Calculations on AlN3ScY (space group P3m1) (+2.4% uniaxial strain along [1-100]) with HSE06 yield a calculated lowest direct band-gap energy E_dir of 2.514 eV.